Calculated properties

Within r2SCAN meta-GGA, Sc5Tl3 intermetallic [I4/mcm] is found to have a volume of 23.7 Å³/atom.
the potassium lead fluoride KPbF3 [R3c] was studied in r2SCAN meta-GGA, where its volume equals 19.2 Å³/atom.
Within r2SCAN meta-GGA, IrSi2As3 [P21/m] is found to have a volume of 19.8 Å³/atom.
Within r2SCAN meta-GGA, Hf6Sn2B [P-62m] is found to have a volume of 19.8 Å³/atom.